formula & symmetry & case & theory & remark & elastic strain energy [meV/atom] \\
\hline
HgGeSe & Pmn2$_{1}$, no. 31 & biaxial ε$_{∥}$ = +1.2%, (001) plane & DFT (LDA) & doubtful & 1.416 \\